Simulation summary

compound  space group  case  theory  result
TlHgAsS3  Cmce  -  HLE17  computed widest band gap in the vicinity of the Fermi level 2.187 eV; computed highest occupied to lowest unoccupied eigenvalue gap 2.187 eV
Cs1 Nb3 O10 Sr2  P4/mmm  Mo_{Nb} (6-fold site), 1/6 substitution  r2SCAN+D3(BJ)-ATM  ΔE_sub 2.8 eV